Crystal & System & Functional & Remark & log10 of the backward rate constant in s⁻¹, including ZPE correction, at 125 °C & log10 of the backward rate constant in s⁻¹, including ZPE correction, at 400 °C \\
\hline
near-interfacial V_O in an amorphous Al2O3/InGa3Zn2O8 bilayer, both layers amorphous & 0.8 Å into the amorphous InGa3Zn2O8 from interface 2, total charge 0, reaction: the O vacancy + H2 → 2 H on its cations & HSE06 + transition-state theory with a kT/h prefactor & one path at one site in one model; not checked against measurements & -4.9 & 2.6 \\
a Si dangling bond (backed by three O) near the interface of SiO2 on Si(001) (model 2) & 2.6 Å into the amorphous SiO2 from interface 1, total charge +1, reaction: Si-H + H on an anion → bare Si + H2 & HSE06 + transition-state theory with a kT/h prefactor & one path at one site in one model; this method missed its lab check & 9.3 & 11.0 \\